Calculated properties

crystal, case, method, remark, segregation energy from substitutional solution in bulk ruthenium (negative when the solute is bound) [eV]
(21-31) twin boundary in hcp Ru with W solute, "X_Ru substitutional at the GB, distance to GB plane 0.9 Å, one X atom per 0.93 nm²", DFT (r2SCAN), this method missed its lab check, -0.03